DFT results

When Al_In defect near the interface between amorphous Al$_2$O$_3$ and the amorphous In$_3$GaZn$_2$O$_8$ beneath it (0.1 Å into the a-Al$_2$O$_3$ from interface 1) is calculated with HSE06 (remark: one site in one model; this method missed its lab check), the thermodynamic transition level ε(+2/0) relative to the valence band maximum of amorphous In$_3$GaZn$_2$O$_8$ is 1.02 eV.